* WN2O7 (P-1): r2SCAN+rVV10 atomic volume 13.0 Å³ per atom